With PBEsol ΔSCF on HSE06 geometries, we obtain for an O atom (bonded to 2 Al at 1.88 to 1.93 Å and 1 Ge at 1.89 Å; 3.4 Å from the defect's centre; 1.2 Å into the amorphous Al2O3 from the interface) at a Ge dangling bond (backed by three Ge) with N in place of the Ge (charge 0; 1.1 Å into the Ge from the interface) in a stack of Ge(001)–Al$_{2}$O$_{3}$ interface (remark: atoms' shifts narrowly missed their lab check; one small model of the interface) an O 1s BE shift (reference: mean peak position inside the amorphous Al$_{2}$O$_{3}$, defect absent) of -0.53 eV, an initial-state (IS) core-level shift ΔE$_{IS}$ of O 1s, with the mean binding energy inside the defect-free amorphous Al$_{2}$O$_{3}$ taken as zero of 0.59 eV and a final-state relaxation component of the oxygen 1s photoemission shift from the average line inside the amorphous Al$_{2}$O$_{3}$ before the defect is introduced of -1.12 eV.

Calculations on an O atom (neighbours Ga at 1.85 Å (which has 4 O), Zn at 1.90 Å (4 O), Ga at 1.94 Å (3 O); 3.09 Å from the defect) at an O vacancy holding one H (charge -1; as H on metal; the missing O was bonded to 1 Ga and 2 Zn; nearest metals Zn at 1.6 Å, Ga at 1.7 Å, Zn at 2.1 Å, Zn at 3.2 Å and Ga at 3.3 Å) in In-Ga-Zn oxide (amorphous, 1:1:2 metal atomic ratio) with HSE06 ΔSCF on r2SCAN geometries (remark: not checked against measurements; a learned potential made the glass; it may ionize in a larger cell; metals trap two of the electrons, and in HSE06 such forms are almost never as stable as charge +1; without the cell's charged background, about 0.2 eV higher per unit of positive charge) yield an O 1s core-level shift (CLS) from the mean O binding energy in the pristine film of -0.25 eV.

Calculations on the (Al$_{Hf}$–In$_{Hf}$) defect complex in monoclinic hafnium(IV) oxide (charge -2, atom: O with 1 Al at 1.86 Å, 1 Hf at 2.08 Å and 1 In at 2.16 Å, 1.9 Å from the defect) with r2SCAN ΔSCF (remark: such values missed their lab check) yield a ΔE$_{B}$(O 1s) relative to the same site in the perfect lattice of -0.89 eV, an O 1s XPS chemical shift vs. the mean of all oxygen sites in the defect-free crystal of -1.14 eV, an initial-state component of the oxygen 1s XPS chemical shift, referenced to the same crystallographic site in the defect-free host of -0.94 eV and a core-hole screening component of the oxygen 1s XPS chemical shift vs. the same crystallographic site in the defect-free crystal of 0.05 eV.

Calculations on an O atom (bonded to 2 Si at 1.62 to 1.66 Å with an angle of 118°; 5.2 Å from the defect's centre; 1.2 Å into the amorphous SiO2 from the interface) at an O vacancy (charge -1; spin moment 1 μB; 2.5 Å into the monoclinic HfO2 from the interface) in a stack of amorphous SiO$_{2}$ with a monoclinic HfO$_{2}$(001) overlayer with r2SCAN ΔSCF on HSE06 geometries (remark: atoms' shifts narrowly missed their lab check; one small model of the interface; the mean of any spin-split line; includes this model's interface dipole) yield a ΔBE of O 1s (reference: mean line inside monoclinic HfO$_{2}$, defect absent) of 1.09 eV.

Calculations on the (Ga$_{In}$–Ti$_{In}$) defect complex in bixbyite diindium trioxide (Ia$\bar{3}$) (charge +1, on the In site with 6 O at 2.13 to 2.23 Å, atom: O with 1 Ti at 1.86 Å and 2 In at 2.21 to 2.26 Å, 1.9 Å from the defect) with HSE06 ΔSCF on r2SCAN geometries (remark: such values missed their lab check) yield a change in oxygen 1s binding energy from its perfect-crystal value of 0.12 eV.

Calculations on an O atom (bonded to 4 Hf at 2.11 to 2.31 Å; 0.2 Å from the defect's centre; 2.9 Å into the amorphous HfO2 from the SiO2/HfO2 interface nearest the channel's upper face) at an O vacancy (charge +2; 2.9 Å into the amorphous HfO2 from the SiO2/HfO2 interface nearest the channel's upper face) in a stack of (110) silicon with HfO$_{2}$ over an interlayer of SiO$_{2}$ with HSE06 ΔSCF (remark: atoms' shifts narrowly missed their lab check; one small model of the interface; atoms move off their sites; the defect has rebonded away from its first site) yield a ΔBE (O 1s, same atom, with defect minus without) of 1.04 eV.

Calculations on an O atom (bonded to 2 Si at 1.59 to 1.60 Å with an angle of 154°; 4.3 Å from the defect's centre; 1.4 Å into the amorphous SiO2 from the interface at the N face (000-1) of GaN) at an O vacancy (charge 0; 1.3 Å into the amorphous SiO2 from the interface at the N face (000-1) of GaN) in a stack of GaN with SiO$_{2}$ films on its polar faces with PBEsol ΔSCF on HSE06 geometries (remark: atoms' shifts narrowly missed their lab check; one small model of the interface) yield an O 1s BE shift (reference: mean peak position inside the amorphous SiO$_{2}$, defect absent) of -0.41 eV, an initial-state (IS) core-level shift ΔE$_{IS}$ of O 1s, with the mean binding energy inside the defect-free amorphous SiO$_{2}$ taken as zero of 0.08 eV and a final-state relaxation component of the oxygen 1s photoemission shift from the average line inside the amorphous SiO$_{2}$ before the defect is introduced of -0.49 eV.

With HSE06 ΔSCF on r2SCAN geometries, we obtain for an O atom (neighbours Ga at 1.90 Å (which has 5 O), Ga at 1.91 Å (4 O), Ga at 1.92 Å (3 O); 2.62 Å from the defect) at an O vacancy holding one H (charge +1; as H on metal; the missing O was bonded to 1 In and 2 Ga; nearest metals Ga at 1.8 Å, In at 2.3 Å, Ga at 3.0 Å, Ga at 3.6 Å and Ga at 3.7 Å) in amorphous In-Ga-O with In:Ga = 1:5 (remark: not checked against measurements; a learned potential made the glass; includes a lasting rearrangement of the glass; without the cell's charged background, about 0.2 eV higher per unit of positive charge) an O 1s core-level shift (CLS) from the mean O binding energy in the pristine film of 0.22 eV.

Calculations on an O atom (neighbours Ga at 1.92 Å (which has 5 O), Zn at 1.97 Å (5 O), Zn at 1.98 Å (4 O), Zn at 2.08 Å (4 O)) in In-Ga-Zn oxide (amorphous, 1:3:6 metal atomic ratio) (quenched sample no. 5, free of defects) with LAK ΔSCF on r2SCAN geometries (remark: not checked against measurements; a learned potential made the glass) yield an O 1s core-level shift (CLS) from the mean O binding energy in the pristine film of -0.12 eV.

With HSE06 ΔSCF on r2SCAN geometries, we obtain for an O atom (neighbours Zn at 1.87 Å (which has 3 O), Zn at 1.89 Å (4 O), Zn at 1.89 Å (4 O), Zn at 2.20 Å (5 O); 3.66 Å from the defect) at an O vacancy (charge +2; the missing O was bonded to 4 Zn; nearest metals Zn at 2.3 Å, Zn at 2.4 Å, Zn at 2.6 Å, Zn at 3.3 Å and Zn at 3.4 Å) in amorphous Ga-Zn-O with Ga:Zn = 1:5 (remark: not checked against measurements; a learned potential made the glass; without the cell's charged background, about 0.2 eV higher per unit of positive charge) an O 1s core-level shift (CLS) from the mean O binding energy in the pristine film of 0.61 eV.

With HSE06 ΔSCF on r2SCAN geometries, we obtain for an O atom (neighbours Ga at 1.88 Å (which has 3 O), In at 2.07 Å (5 O), In at 2.10 Å (6 O); 2.94 Å from the defect) at an O vacancy (charge 0; the missing O was bonded to 2 In, 1 Ga and 1 Zn; nearest metals Ga at 1.4 Å, In at 2.0 Å, In at 2.2 Å, Zn at 2.6 Å and Ga at 3.2 Å) in In-Ga-Zn oxide (amorphous, 3:1:1 metal atomic ratio) (remark: not checked against measurements; a learned potential made the glass; it may ionize in a larger cell) an O 1s core-level shift (CLS) from the mean O binding energy in the pristine film of -0.40 eV.

Calculations on the (Ga$_{Zr}$–Sr$_{Zr}$) defect complex in monoclinic zirconium(IV) oxide (charge -3, atom: O with 1 Ga at 1.87 Å, 1 Zr at 2.02 Å and 1 Sr at 2.36 Å, 1.9 Å from the defect) with r2SCAN ΔSCF (remark: such values missed their lab check) yield a ΔE$_{B}$(O 1s) relative to the same site in the perfect lattice of -1.15 eV, an O 1s XPS chemical shift vs. the mean of all oxygen sites in the defect-free crystal of -1.37 eV, an initial-state component of the oxygen 1s XPS chemical shift, referenced to the same crystallographic site in the defect-free host of -1.22 eV and a core-hole screening component of the oxygen 1s XPS chemical shift vs. the same crystallographic site in the defect-free crystal of 0.07 eV.

With r2SCAN ΔSCF, we obtain for the (Sb$_{Ge}$–Va$_{O}$) defect complex in tetragonal germanium(IV) oxide (charge +1, atom: O with 2 Ge at 1.86 Å and 1 Sb at 2.03 Å, 2.0 Å from the defect) (remark: such values missed their lab check) a change in oxygen 1s binding energy from its perfect-crystal value of 0.23 eV, an O 1s initial-state CLS vs. defect-free bulk of 0.36 eV and a screening contribution to the O 1s binding-energy shift with respect to the pristine crystal of -0.13 eV.

With HSE06 ΔSCF, we obtain for an O atom (bonded to 1 Si at 1.61 Å and 1 Zr at 2.05 Å with an angle of 95°; 2.1 Å from the defect's centre; 2.4 Å into the amorphous SiO2 from the SiO2/ZrO2 interface nearest the channel's upper face) at interstitial H (charge -1; 2.8 Å into the amorphous SiO2 from the Si/SiO2 interface at the channel's upper face) in a stack of ZrO2/SiO2 on Si(001) (remark: atoms' shifts narrowly missed their lab check; one small model of the interface; atoms move off their sites) a ΔE$_{B}$(O 1s) relative to the average inside the defect-free amorphous SiO$_{2}$ on the upper channel surface of -2.26 eV.

With HSE06 ΔSCF on r2SCAN geometries, we obtain for an O atom (neighbours Ga at 1.91 Å (which has 4 O), Zn at 1.97 Å (4 O), Zn at 2.09 Å (4 O), Zn at 2.21 Å (4 O)) in amorphous Ga-Zn-O with Ga:Zn = 1:2 (quenched sample no. 5, free of defects) (remark: not checked against measurements; a learned potential made the glass) an O 1s core-level shift (CLS) from the mean O binding energy in the pristine film of -0.12 eV.

With HSE06 ΔSCF, we obtain for an O atom (bonded to 2 Ge at 1.75 to 1.78 Å with an angle of 135°; 3.6 Å from the defect's centre; 0.8 Å into the amorphous GeO2 from the interface) at a Ge dangling bond (backed by three Ge) (charge -1; 1.3 Å into the Ge from the interface) in a stack of Ge(001)–GeO$_{2}$ interface (remark: atoms' shifts narrowly missed their lab check; one small model of the interface) a ΔBE (O 1s, same atom, with defect minus without) of -0.65 eV.